formula & case & theory & normal stress at 0% elongation [GPa] & normal stress at 3% elongation [GPa] & normal stress at 6% elongation [GPa] & normal stress at 9% elongation [GPa] & normal stress at 12% elongation [GPa] & normal stress at 13.5% elongation [GPa] \\
\hline
interstitial H at the Σ9 (114)[1-10] symmetric tilt grain boundary in bcc Mo & one H atom per 0.21 nm² of boundary, pulled along its normal at 0 K with the lateral lattice held, 36-site bicrystal 4.5 Å across at its narrowest with boundaries 14 Å apart, strain counted from the clean bicrystal's length, tension positive & DFT-PBEsol & -1.6 & 10.0 & 18.2 & 24.7 & 29.1 & 30.2 \\